DFT results

HSE06 run on In7P3As4 (space group R3), Te substituting for As (site 2 of 2), 1 in 8 finished: calculated largest spacing between adjacent energy levels near the Fermi level = 0.620 eV, calculated highest occupied to lowest unoccupied eigenvalue gap = 0.000 eV
LAK run on tetragonal K2MgH4 (space group I4/mmm), (001)-oriented surface, d_slab = 20.1 Å finished: E_vac − E_CBM = 0.47 eV
r2SCAN run on Sc3Pd7 (space group C2/m), (100) surface, 14.1 Å film finished: WF = 3.66 eV
HSE06 run on tetragonal Mg2Pt (space group I4/mcm), substitutional Tl impurity at the Mg site (Tl_Mg), 1 of 16 replaced finished: density of states within about 0.4 eV of the Fermi energy = 0.277 states/eV per atom
SOGGA run on Sc3ZrGa12 (space group P4/mmm), neutral Sc vacancy (site 1 of 2), 32-atom cell, from the pure elements (remark: doubtful: it includes the strain energy of another functional's geometry) finished: energy of formation = 2.80 eV
PET-OMAD-S (machine-learned potential) run on orthorhombic TiW2NbO8 (space group Cmm2) finished: atomic volume = 11.1 Å³/atom
optB88-vdW run on orthorhombic B4P3Sb (space group Amm2) finished: calculated largest spacing between adjacent energy levels near the Fermi level = 0.587 eV, calculated highest occupied to lowest unoccupied eigenvalue gap = 0.587 eV
HSE06 run on trigonal SrRu2O6 (space group P-31m), (11-20)-oriented surface, d_slab = 10.5 Å (remark: doubtful: the k-points may have missed a band edge, or a crossing of bands) finished: E_vac − E_CBM = 5.25 eV
LDA run on rhombohedral HgGa4Sb4Te (space group R3m), (11-20)-oriented surface, d_slab = 6.5 Å finished: calculated VBM–CBM gap = 0.21 eV
HSEsol run on rhombohedral KTlI2 (space group R-3m), (11-20)-oriented surface, d_slab = 9.8 Å finished: E_vac − E_CBM = 2.07 eV
r2SCAN run on tetragonal YMn8Fe4 (space group I4/mmm), neutral Fe antisite on the Mn site (Fe_Mn) (14-fold site), 26-atom supercell, referenced to the pure elements (remark: doubtful: the cell may not be fully relaxed) finished: energy of formation = -0.15 eV
PBEsol run on tetragonal WMoPt4 (space group P4/mmm) finished: atomic volume = 15.0 Å³/atom
rVV10 run on monoclinic Ga8Te4SeS3 (space group Pm), substitutional P impurity at the Te site (P_Te) (site 4 of 4), 1 of 8 replaced finished: substitutional energy = 0.78 eV
PBEsol run on chalcopyrite copper aluminum ditelluride, substitutional Pt impurity at the Al site (Pt_Al), 1 of 10 replaced (remark: doubtful) finished: total spin moment per cell = 0.138 μB, largest local magnetic moment (spin contribution) = 0.034 μB
HSE06 run on Sr2Au2Al (space group Fdd2) finished: calculated VBM–CBM gap = 0.00 eV
PBEsol run on InSiS3, neutral Si antisite on the In site (Si_In) in a sheet, simulation box of 30 atoms (remark: doubtful) finished: WF = 4.66 eV